Simulation summary

Q: What does r2SCAN give for Sc5Ni4Al (P4/mmm)?
A: The shear modulus G is 47.6 GPa, the Young's modulus of elasticity is 124 GPa, the Poisson coefficient is 0.31, the density is 4.94 g/cm^3, the bulk modulus B is 107 GPa and the universal anisotropy factor AU is 0.29.

When Bi3 Rh1 (Pnma) is measured, the density is 11.34 g/cm³ (powder, 293 K, annealed at 250 C, immersion in CCl4).
Task: estimate the r2SCAN+rVV10 result for Bi3 Rh1 (Pnma, No. 62).
Answer: shear modulus G 17.8 GPa, Young's modulus of elasticity 47.6 GPa, Poisson coefficient 0.34, density 11.2 g/cm^3, bulk modulus B 48.5 GPa and universal anisotropy factor AU 0.43

Q: What does r2SCAN+rVV10 give for C6H6N4O3Pb (P-1, No. 2)?
A: The shear modulus G is 11.2 GPa, the Young's modulus of elasticity is 29.2 GPa, the Poisson coefficient is 0.30, the density is 3.16 g/cm^3, the bulk modulus B is 21.8 GPa and the universal anisotropy factor AU is 2.1.

Q: What does r2SCAN give for Au2 Ga4 La3 (C2/m, No. 12)?
A: The shear modulus G is 41.0 GPa, the Young's modulus of elasticity is 104 GPa, the Poisson coefficient is 0.27, the density is 8.55 g/cm^3, the bulk modulus B is 71.2 GPa and the universal anisotropy factor AU is 0.42.

Q: What does r2SCAN give for ordered Cd0.5Zn0.5S (Pmn2_1, No. 31)?
A: The shear modulus G is 24.2 GPa, the Young's modulus of elasticity is 64.9 GPa, the Poisson coefficient is 0.34, the density is 4.50 g/cm^3, the bulk modulus B is 67.5 GPa and the universal anisotropy factor AU is 0.15.

Task: estimate the r2SCAN result for Ge2 La3 Pt4 (C2/m, No. 12).
Answer: shear modulus G 27.1 GPa, Young's modulus of elasticity 75.0 GPa, Poisson coefficient 0.38, density 10.8 g/cm^3, bulk modulus B 102 GPa and universal anisotropy factor AU 0.53

Q: What does r2SCAN give for YCo2Zn3 (Imma)?
A: The shear modulus G is 53.0 GPa, the Young's modulus of elasticity is 137 GPa, the Poisson coefficient is 0.29, the density is 7.25 g/cm^3, the bulk modulus B is 108 GPa and the universal anisotropy factor AU is 0.04.

Task: estimate the r2SCAN result for MgPtF6 (R-3).
Answer: shear modulus G 30.1 GPa, Young's modulus of elasticity 70.9 GPa, Poisson coefficient 0.18, density 5.65 g/cm^3, bulk modulus B 33.1 GPa and universal anisotropy factor AU 3.2

Q: What does r2SCAN give for Pt6AlSn (P4/mmm)?
A: The shear modulus G is 81.0 GPa, the Young's modulus of elasticity is 218 GPa, the Poisson coefficient is 0.34, the density is 17.6 g/cm^3, the bulk modulus B is 233 GPa and the universal anisotropy factor AU is 0.10.

Q: What does r2SCAN give for Pd1 Tl2 (I4/mcm, No. 140)?
A: The shear modulus G is 16.8 GPa, the Young's modulus of elasticity is 46.5 GPa, the Poisson coefficient is 0.38, the density is 12.7 g/cm^3, the bulk modulus B is 65.5 GPa and the universal anisotropy factor AU is 0.56.

Task: estimate the r2SCAN result for Al3 Co1 Ni1 Pt1 Zr3 (P-6, No. 174).
Answer: shear modulus G 72.8 GPa, Young's modulus of elasticity 188 GPa, Poisson coefficient 0.29, density 7.51 g/cm^3, bulk modulus B 152 GPa and universal anisotropy factor AU 1.0

Q: What does r2SCAN give for Rb5PuO6 (C2/m)?
A: The shear modulus G is 18.1 GPa, the Young's modulus of elasticity is 46.5 GPa, the Poisson coefficient is 0.28, the density is 5.23 g/cm^3, the bulk modulus B is 35.5 GPa and the universal anisotropy factor AU is 1.2.

Task: estimate the r2SCAN result for Al1 Ca2 Rh2 (Immm, No. 71).
Answer: shear modulus G 33.9 GPa, Young's modulus of elasticity 89.1 GPa, Poisson coefficient 0.32, density 5.09 g/cm^3, bulk modulus B 78.8 GPa and universal anisotropy factor AU 0.54

Task: estimate the r2SCAN+U result for Al1 Ga1 Ni1 O4 (Imma, No. 74).
Answer: shear modulus G 105 GPa, Young's modulus of elasticity 272 GPa, Poisson coefficient 0.29, density 5.39 g/cm^3, bulk modulus B 219 GPa and universal anisotropy factor AU 0.42

Q: What does r2SCAN give for Mo15 V1 (Cmmm, No. 65)?
A: The shear modulus G is 123 GPa, the Young's modulus of elasticity is 319 GPa, the Poisson coefficient is 0.30, the density is 9.99 g/cm^3, the bulk modulus B is 269 GPa and the universal anisotropy factor AU is 0.27.

Q: What does r2SCAN give for Fe1 Ga1 Ni4 (C2/m, No. 12)?
A: The shear modulus G is 73.5 GPa, the Young's modulus of elasticity is 196 GPa, the Poisson coefficient is 0.33, the density is 8.91 g/cm^3, the bulk modulus B is 193 GPa and the universal anisotropy factor AU is 1.9.

Q: What does r2SCAN give for Au1 Pd1 V1 (C2/c, No. 15)?
A: The shear modulus G is 62.0 GPa, the Young's modulus of elasticity is 164 GPa, the Poisson coefficient is 0.33, the density is 12.7 g/cm^3, the bulk modulus B is 154 GPa and the universal anisotropy factor AU is 2.1.

Q: What does r2SCAN give for Ir1 Mn1 Mo1 Si1 (F-43m, No. 216)?
A: The shear modulus G is 115 GPa, the Young's modulus of elasticity is 297 GPa, the Poisson coefficient is 0.29, the density is 11.5 g/cm^3, the bulk modulus B is 238 GPa and the universal anisotropy factor AU is 0.07.

Q: What does r2SCAN give for Ag1 Au4 Pt1 (Cmmm, No. 65)?
A: The shear modulus G is 28.7 GPa, the Young's modulus of elasticity is 81.3 GPa, the Poisson coefficient is 0.41, the density is 17.7 g/cm^3, the bulk modulus B is 159 GPa and the universal anisotropy factor AU is 1.5.

Experimentally, BaHBr (P4/nmm) has a density of 4.73 g/cm³ (PbClF type, 298 K).
Task: estimate the r2SCAN+rVV10 result for PbFCl-type BaHBr.
Answer: shear modulus G 18.8 GPa, Young's modulus of elasticity 47.7 GPa, Poisson coefficient 0.27, density 4.85 g/cm^3, bulk modulus B 34.2 GPa and universal anisotropy factor AU 0.36

Task: estimate the r2SCAN result for Cr3 Mo1 V4 (Pmmm, No. 47).
Answer: shear modulus G 69.1 GPa, Young's modulus of elasticity 177 GPa, Poisson coefficient 0.28, density 7.20 g/cm^3, bulk modulus B 134 GPa and universal anisotropy factor AU 0.76

Q: What does r2SCAN+rVV10 give for C6H8K2O8 (P21/c)?
A: The shear modulus G is 17.5 GPa, the Young's modulus of elasticity is 44.0 GPa, the Poisson coefficient is 0.26, the density is 2.12 g/cm^3, the bulk modulus B is 27.9 GPa and the universal anisotropy factor AU is 0.83.

Q: What does r2SCAN give for Nb6 Sb1 Sn1 (Pm-3, No. 200)?
A: The shear modulus G is 63.6 GPa, the Young's modulus of elasticity is 170 GPa, the Poisson coefficient is 0.34, the density is 8.94 g/cm^3, the bulk modulus B is 176 GPa and the universal anisotropy factor AU is 0.22.

Task: estimate the r2SCAN result for Mg1 Ru4 Y5 (P4/mmm, No. 123).
Answer: shear modulus G 39.5 GPa, Young's modulus of elasticity 102 GPa, Poisson coefficient 0.29, density 6.79 g/cm^3, bulk modulus B 78.0 GPa and universal anisotropy factor AU 0.47